{"formula": "BaCdOSe", "sg": "P63mc, #186", "case": "+1.5% equibiaxial strain in (0001)", "xc": "rMS-RPBEl", "calculated minimum direct energy gap [eV]": 1.810}